Calculated properties

| Formula | Space group | System | Method | Remark | Result |
|---|---|---|---|---|---|
| HgAu$_{2}$SiSe$_{3}$Te | Cm | - | PET-MAD-S 1.6 (machine-learned potential) | doubtful: it relaxed to a cell whose proportions differ from the given one's by over 8% | softest optical mode frequency at q = 0 (negative if unstable) 30.55 cm-1 |
| ordered Cd$_{0.4}$Zn$_{0.6}$Se | I$\bar{4}$m2 | biaxially strained by +3.6% in the (001) plane | DFT-r2SCAN | - | computed minimum direct energy gap 1.272 eV |
| ilmenite-type SnCdO$_{3}$ | - | uniaxial ε_[1$\bar{1}$00] = +2.4%, ε$_{⊥}$ = 0 | DFT-r2SCAN | - | E$_{strained}$ − E$_{unstrained}$ 6.206 meV atom⁻¹; uniaxial stress (+ tensile, − compressive) 6.255 GPa |
| Pt2Li3 | I4/mmm | - | DFT-PBEsol | - | elastic constant C$_{33}$ 29.77 GPa; elastic constant C$_{44}$ 24.40 GPa; Poisson's ratio (Hill) 0.261; longitudinal acoustic velocity (polycrystalline average) 2.889 km/s; transverse sound velocity v$_{t}$ of the polycrystalline aggregate 1.644 km/s; Debye temperature derived from elastic moduli 224.5 K |
| Ti2SiSbTe2 | #115 | - | HSE06+D3(BJ) | - | K$_{0}$ 112 GPa |
| MnNiV$_{2}$O$_{7}$ (manganese nickel vanadium oxide) | C2 | uniaxially strained by -3% along [001] | DFT-HSE06 | not the ground state; doubtful: it relaxed to a cell whose proportions differ from the given one's by over 8% | volume 12 Å^3/atom |
| CuCdAlS$_{3}$ (copper cadmium aluminum sulfide) | Cm | - | DFT-PBEsol | - | volume 20 Å^3/atom |
| NbFe4Rh | F-43m | spins tetrahedral | DFT-PBEsol | - | mean nearest-neighbour (NN) spacing 2.470 Å |
| CoAuCu4 | Pmmm | - | PBEsol+DMFT | - | largest lasting magnetic moment of any d shell in the paramagnetic regime 1.280 μB; largest instantaneous d-shell magnetic moment 1.702 μB; quasiparticle mass enhancement factor m*/m$_{b}$ 3.578 |
| C$_{11}$H$_{15}$CuCl$_{2}$N$_{2}$O$_{2}$ | P1 | at 4 gigapascals | r²SCAN+D3(BJ) | - | (V − V$_{0}$)/V$_{0}$ -14.41 % |
| Li$_{2}$Ba$_{2}$PBi | P$\bar{6}$m2 | - | WC | - | computed bandgap energy 0.5 eV |
| Hf$_{2}$CTe | P6$_{3}$/mmc | - | OFR2 | - | DOS within ~0.2 eV of E$_{F}$ 0.205 states/eV per atom |